Computed values

formula, space group, functional, remark, ΔE (vs. Pm-3n phase) [meV/atom]
MgNb₃, Fm-3m, DFT (r2SCAN), doubtful: it includes the strain energy of another functional's geometry, 17.61